Calculated properties

We ran DFT (PBE) on chromium mononitride [P63/mmc, No. 194] and found that its largest atomic magnetic moment is 0.75 Bohr magnetons, its saturation magnetisation μ_0M_s is 0.00 T, its absolute DOS spin polarization at EF is 0.0 % and its energy change from FM to the most stable non-FM ordering is -9 meV per magnetic atom. Experiment gives CrN (NaCl type) an ordered moment of 2.4 μB (for Cr, low temperature, neutron diffraction).
We ran r2SCAN meta-GGA on TcRuSr2O6 [P21/c, No. 14] and found that its largest atomic magnetic moment is 1.45 Bohr magnetons, its saturation magnetisation μ_0M_s is 0.00 T, its absolute DOS spin polarization at EF is 0.0 % and its energy change from FM to the most stable non-FM ordering is -101 meV per magnetic atom.